We ran HLE16 on Ca4AsPO (space group No. 107) and found that its computed band gap is 1.80 eV.

When AuAgSn (space group No. 129) is calculated with HSEsol, the computed band gap is 0.00 eV.

We ran HSE06 on Na2Li2SnO4 (space group No. 12) and found that its computed band gap is 3.87 eV.

We ran vdW-DF3-opt1 on ScLaPt2Al2 (space group No. 164) (at 8 GPa) and found that its computed band gap is 0.00 eV.

We ran HSE06 on CaOF (space group No. 12) and found that its computed band gap is 5.81 eV.

We ran rMS-RPBEl on ordered GaAs0.4Sb0.6 (space group No. 160) and found that its computed band gap is 0.00 eV.

We ran LDA on PdAu2InSb (space group No. 156) (on the lattice of PdNi2InSb) and found that its computed band gap is 0.00 eV.

When Ni3O8 (space group No. 148) is calculated with HSE06 (remark: not the ground state), the computed band gap is 0.00 eV.

We ran LDA on Y3InN (space group No. 221) (+2.25% biaxial strain in the (001) plane) and found that its computed band gap is 0.00 eV.

When AuAlS2 (space group P2/c) (+0.75% uniaxial strain along [001]) is calculated with DD-PBE0, the computed band gap is 1.37 eV.

When Ca2Co4B4ON (space group No. 65) (-1.2% uniaxial strain along [100]) is calculated with TASK, the computed band gap is 0.00 eV.

We ran HSE12+SOC on HfPtNiZn (space group F-43m) (+2% biaxial strain in the (111) plane, other dimensions held) and found that its computed band gap is 0.00 eV.

When ZrIr2In (space group No. 139) is calculated with r²SCAN+SOC, the computed band gap is 0.00 eV.

We ran PBEsol on Li2PtH6 (space group Fm-3m) (+3.6% biaxial strain in the (001) plane) and found that its computed band gap is 2.48 eV.

When Zr2AlC (space group No. 12) is calculated with HSE06, the computed band gap is 0.00 eV.

When In3GaN4 (space group I-42m) is calculated with HSE06, the computed band gap is 0.94 eV.